Computed values

| compound | symmetry | case | functional | remark | substitutional energy [eV] |
|---|---|---|---|---|---|
| Mg6CuGa | Amm2 | Mn substituting for Mg (site 2 of 4), 1 in 24 | LDA | doubtful: it includes the strain energy of another functional's geometry | 1.14 |
| trigonal Ga$_4$PAs$_2$Sb | P3m1, #156 | Sn$_{\mathrm{Sb}}$ defect (site 1 of 2), 1-in-6 replacement | MACE-MPA-0 (machine-learned potential) | - | 0.52 |
| trigonal NbMo$_3$Se$_4$Te$_4$ | P3m1, #156 | In$_{\mathrm{Mo}}$ defect (next to 6 Se), 1-in-9 replacement | HSE06 | doubtful: it includes the strain energy of another functional's geometry | 3.35 |
| hexagonal Ni$_5$Si$_3$ | P6$_3$/mcm, #193 | Al$_{\mathrm{Ni}}$ defect (8-fold site), 1-in-20 replacement | HSE06 | - | 1.32 |
| rocksalt HfN | - | Zr$_{\mathrm{Hf}}$ defect, 1-in-27 replacement | PET-MAD-S 1.6 (machine-learned potential) | - | -0.22 |
| LiNbO3-type MgTiO$_3$ | R3c, #161 | Ta$_{\mathrm{Ti}}$ defect, 1-in-8 replacement | PET-OMat-S (machine-learned potential) | - | 0.28 |
| orthorhombic Ca$_2$SnO$_4$ | Pbam, #55 | C$_{\mathrm{O}}$ defect (5-fold site), 1-in-32 replacement | SevenNet-0+D3(BJ) (machine-learned potential) | - | 8.07 |
| monoclinic In$_7$N$_3$P$_3$As | Cm, #8 | Pb$_{\mathrm{In}}$ defect (site 3 of 7), 1-in-14 replacement | r2SCAN | - | 1.67 |
| cubic Hf$_6$InSb | Pm$\bar{3}$, #200 | Bi$_{\mathrm{Sb}}$ defect, 1-in-4 replacement | r2SCAN | - | 0.88 |
| VSe | P63/mmc | P substituting for V, 1 in 18 | PET-OMat-S (machine-learned potential) | not the ground state | 2.47 |
| hexagonal LiSrP | P$\bar{6}$m2, #187 | Lu$_{\mathrm{Sr}}$ defect, 1-in-8 replacement | MACE-MPA-0 (machine-learned potential) | - | 0.37 |
| cubic Zr$_3$Zn$_3$N | Fd$\bar{3}$m, #227 | Ti$_{\mathrm{Zr}}$ defect, 1-in-12 replacement | r²SCAN+SOC | doubtful: it includes the strain energy of another functional's geometry | 0.26 |
| hexagonal MgY$_2$N | P6$_3$/mmc, #194 | Cd$_{\mathrm{Mg}}$ defect, 1-in-8 replacement | optPBE-vdW | doubtful: it includes the strain energy of another functional's geometry | -0.44 |
| orthorhombic ordered ZnS$_{0.625}$Se$_{0.375}$ | Pmm2, #25 | Br$_{\mathrm{Se}}$ defect (site 2 of 2), 1-in-6 replacement | vdW-DF-cx | doubtful: it includes the strain energy of another functional's geometry | 1.34 |
| tetragonal MgAg$_2$SiS$_4$ | I$\bar{4}$2m, #121 | Ga$_{\mathrm{Si}}$ defect, 1-in-4 replacement | PBEsol | - | 0.76 |
| CaLa2SnN | P2/m | P substituting for N, 1 in 6 | r2SCAN | doubtful | 1.19 |